Computed values

clean (110) facet of W, MoCl5 adsorbed on a full inhibitor layer of benzotriazole (bound by benzotriazole → C6H5N3*; 2.0 per nm²), less one molecule per cell,, A = 1.48 nm² per cell
functional: transition-state theory on rev-vdW-DF2//r2SCAN+rVV10
remark: not checked against measurements; with estimated vibrations
Arrhenius E_des for intact molecular desorption at 400 °C: 6.12 eV
log10 of the first-order rate constant for molecular desorption in s⁻¹ at 250 °C: -40.3
log10 of the first-order rate constant for molecular desorption in s⁻¹ at 400 °C: -27.1
log10 of the first-order rate constant for molecular desorption in s⁻¹ at 550 °C: -18.8

a-Al2O3 with an OH site density of 7.2 sites/nm², 2,2,6,6-tetramethyl-3,5-heptanedione (enol) adsorbed, A = 2.22 nm² per cell
functional: transition-state theory on r2SCAN+rVV10
remark: not checked against measurements; one patch of a glass that a learned potential made; the slab has a lower form
Arrhenius E_des for intact molecular desorption at 250 °C: 1.34 eV
log10(ν_des / s⁻¹) for desorption of the intact molecule at 250 °C: 18.8
log10 of the first-order rate constant for molecular desorption in s⁻¹ at 150 °C: 2.8
log10 of the first-order rate constant for molecular desorption in s⁻¹ at 250 °C: 5.9
log10 of the first-order rate constant for molecular desorption in s⁻¹ at 350 °C: 7.9
log10 of the first-order rate constant for molecular desorption in s⁻¹ at 450 °C: 9.4

clean TiN(100), tetrakis(dimethylamido)hafnium adsorbed on a full inhibitor layer of acetylacetone (enol) (bound by Hacac → C5H7O2* + ½ H2; 3.4 per nm²), less one molecule per cell,, A = 1.78 nm² per cell
functional: transition-state theory on optB88-vdW//r2SCAN+rVV10
remark: not checked against measurements; with estimated vibrations
Arrhenius E_des for intact molecular desorption at 250 °C: 0.80 eV
log10 of the first-order rate constant for molecular desorption in s⁻¹ at 150 °C: 9.5
log10 of the first-order rate constant for molecular desorption in s⁻¹ at 250 °C: 11.4
log10 of the first-order rate constant for molecular desorption in s⁻¹ at 350 °C: 12.6

SiOCH model surface of methylated a-SiO2 (2.8 Si-CH3/nm², 1.4 OH/nm²), tris(acetylacetonato)ruthenium adsorbed on a full inhibitor layer of bis(dimethylamino)dimethylsilane (bound by SiMe2(NMe2)2 + H* → SiC4H12N* + C2H7N; 0.7 per nm²), A = 1.45 nm² per cell
functional: transition-state theory on r2SCAN+rVV10
remark: not checked against measurements; crowded by its periodic images; one patch of a glass that a learned potential made; the slab may have a lower form; with estimated vibrations
Arrhenius E_des for intact molecular desorption at 250 °C: 0.93 eV
log10(ν_des / s⁻¹) for desorption of the intact molecule at 250 °C: 19.3
log10 of the first-order rate constant for molecular desorption in s⁻¹ at 150 °C: 8.1
log10 of the first-order rate constant for molecular desorption in s⁻¹ at 250 °C: 10.3
log10 of the first-order rate constant for molecular desorption in s⁻¹ at 350 °C: 11.7